CsNaCd2Sb2 in P-3m1, +1.5% uniaxial strain along [1-100]
functional: PET-MAD-S 1.6 (machine-learned potential)
cell volume per atom: 33 Å3/atom